Calculated properties

| compound | system | functional | remark | result |
|---|---|---|---|---|
| gas-phase DEA process e⁻ + Zn(CF3) → Zn + CF3⁻ | - | r2SCAN-D4//ωB97X-D3(BJ) | not checked against measurements | thermochemical threshold E_th(0 K) -0.75 eV |
| C segregated at the Σ3 (111)[1-10] symmetric tilt grain boundary in fcc Rh | one solute atom per 0.75 nm² | DFT (PBEsol) | only its sign in r2SCAN was checked against measurements | change in Griffith work of interfacial separation per solute atom (Rice-Wang, negative if embrittling), solute at the energetically preferred site on either fracture surface -0.65 eV |
| H-covered Si(110) | reaction SnH4(g) + H* → SnH3* + H2(g) (exchange with a surface group; the molecule's Sn atom gives one of its own H atoms to the leaving group, and takes the surface's) at a surface Si atom, 1.25 nm² cell | rev-vdW-DF2//r2SCAN+rVV10 | not checked against measurements | energy of adsorption before reaction, with negative values for bound states -0.18 eV; reaction energy ΔE, separated reactants → separated products -0.43 eV; ΔE_rxn from the separated reactants to the adsorbed products, prior to desorption -0.48 eV; desorption energy of the gaseous product 0.05 eV |
| a-SiO2 slab with 4.1 surface OH per nm² | reaction O-[C3H9Si]* + Hf(OtBu)4 → O-Hf(OtBu)3* + [C3H9Si]OtBu (Hf(OtBu)4 = tetrakis(tert-butoxo)hafnium) at a full inhibitor layer of (dimethylamino)trimethylsilane (bound by SiMe3(NMe2) + H* → SiC3H9* + C2H7N; 2.8 per nm²), 1.45 nm² cell | HSE06-D3(BJ)//r2SCAN+rVV10 | not checked against measurements; one patch of a glass that a learned potential made; the slab has a lower form | transition-state energy relative to the separated reactants 2.09 eV; activation energy from the adsorbed state 2.98 eV; ΔE, separated reactants → adsorbed products 1.80 eV; overall reaction energy, separated reactants to separated products -0.19 eV |
| amorphous InGaZnO4 (a-InGaZnO4) | O atom (bonded to 1 In and 2 Ga; 3.96 Å from the defect) at an O vacancy holding two H (charge +2; as one H on metal and a hydroxyl; the missing O was bonded to 3 In and 1 Zn; nearest metals In at 1.8 Å, Zn at 2.0 Å, In at 2.4 Å, In at 2.6 Å and Ga at 3.5 Å) | r2SCAN meta-GGA | not checked against measurements; a learned potential made the glass; includes a lasting rearrangement of the glass; without the cell's charged background, about 0.2 eV higher per unit of positive charge; with the core hole its sign may differ | initial-state O 1s binding energy relative to the average for oxygen in the defect-free film 0.58 eV; initial-state contribution to the O 1s binding energy shift, referenced to the same atom with no defect present 0.16 eV |
| polar o-Hf0.5Zr0.5O2 with 18.8% of the cations replaced by Nd and 4.69% of the O sites left vacant as compensation | stress-free, one quasi-random Hf13Zr13Nd6O61 cell | r2SCAN+rVV10 | the polar phase is strongly distorted | average Bader charge of Nd 2.21 e; average Bader charge of Hf 2.72 e; average Bader charge of Zr 2.68 e; average Bader charge of O -1.37 e |
| elementary step C2H6* → 2 CH3* on TiSi(210) with Si termination (indexed with b < c < a) | - | rev-vdW-DF2 | - | C–C distance at the transition state (breaking bond) 2.02 Å; magnitude of the TS imaginary frequency with the slab atoms held fixed 405 1/cm; net adsorbate charge at the transition state from Bader analysis -0.49 e; zero-point energy contribution to the forward activation barrier -0.15 eV |
| AlN(0001), with NH2 on three in four of the top Al atoms and NH3 on the rest | reaction N-H* + HfCp(OMe)3 → N-Hf(OMe)3* + CpH (HfCp(OMe)3 = (cyclopentadienyl)trimethoxohafnium), 1.00 nm² cell | HSE06-D3(BJ)//r2SCAN+rVV10 | not checked against measurements; the polar slab has an unscreened field | ΔE, separated reactants → adsorbed products -1.08 eV; overall reaction energy, separated reactants to separated products -0.72 eV; ΔE_rxn (separated reactants → separated products, surface annealed) -0.87 eV; desorption energy of the gaseous by-product 0.36 eV |
| sinoite (Si2N2O) | Zn_Si defect, charge -2, atom: O with 1 Si at 1.56 Å and 1 Zn at 1.88 Å, 1.9 Å from the defect | PBEsol ΔSCF on r2SCAN geometries | such values missed their lab check | O 1s core-electron binding energy shift (ΔCEBE) relative to the pristine lattice -3.33 eV |
| bare (100) face of W | one impact of a neutral 8 eV He atom, incident along the normal, on a line that passes 1.18 Å from W at the top and 1.79 Å from W at the top, slab at 0 K, at the moment of the greatest force on the projectile | r2SCAN+rVV10 on r2SCAN geometries | not checked against measurements; one trajectory, not a mean | relative potential energy (reference: substrate at rest, projectile far from the surface) 4.83 eV |
| an isolated pair of neutral Cu and Ta atoms | lowest electronic state found, head-on collision, by centre-of-mass energy | scalar-relativistic MP2 | not checked against measurements; lacks spin-orbit coupling, which matters here; less sure, as one determinant describes the pair poorly | turning-point distance for a collision energy of 30 eV 1.309 Å; turning-point distance for a collision energy of 100 eV 1.069 Å |
| H_i in a-In-Ga-Zn-O (In:Ga:Zn = 1:1:4) | - | HSE06 hybrid DFT | a learned potential made the glass; not checked against measurements; the RPA puts such levels lower in energy; some of its traps are shallow in r2SCAN, and may ionise in a larger cell | standard deviation over samples of the +1/-1 transition level, between each charge's most stable site 0.28 eV |
| the reaction CNH* → CN* + H* on Si-terminated CoSi2(111) | - | RPBE//rev-vdW-DF2 | - | reaction barrier measured from the adsorbed reactant 1.31 eV |
| perovskite SrTiO3 with 3 Hf for Ti in 8 formula units | one quasi-random cell, stress-free, space group P1, pseudocubic axes a ≤ b ≤ c, single domain at 0 K and fixed strain | r2SCAN+rVV10 with PBEsol's Born charges and ε∞ | this method missed its lab check; the cell is polar, so this may be a frozen ferroelectric's response; omits the quantum motion that keeps real SrTiO3 non-polar | static relative permittivity ε_r (lowest principal value) 52.6; intermediate principal static dielectric constant 68.5; ε_static (largest eigenvalue) 85.2 |
| borophosphosilicate glass (Si28B6P4O75, B:P:Si = 3:2:14) | reaction B-O + HCl → B-Cl + H-O of one molecule with one B-O bond, at one 1.36 Å bond picked as typical, with the attacked B bonded to 3 O, and the leaving O to 1 B and 1 Si at an angle of 137° to the bond | r2SCAN on r2SCAN+rVV10 geometries | not checked against measurements; the glass is a bond-switching model | E(pre-reaction complex) − E(empty glass) − E(free molecule) 0.17 eV |
| SiGe (space group F-43m) doped with 8.7×10²⁰ cm⁻³ Bi occupying 3.7% of the Ge sublattice | ordered alloy, periodic array of neutral dopants, at the undoped r2SCAN lattice, no spin-orbit coupling | r2SCAN meta-GGA | not checked against measurements | E_F − E_C 0.257 eV |